Calculated properties

crystal & symmetry & method & result \\
\hline
CrAsS & No. 198 & r2SCAN+rVV10 & E_f -0.6 eV atom⁻¹ \\
ramsdellite MnO2 & - & DFT (PBE) & net magnetic moment μ 0.0 Bohr magnetons per atom \\